Simulation summary

glaserite-type Rb3NaRu2O8, neutral Na self-interstitial (Na_i), 28-atom cell by r2SCAN+rVV10 → total magnetization of the cell 7 Bohr magnetons, largest local spin magnetic moment μ_spin 0.904 Bohr magnetons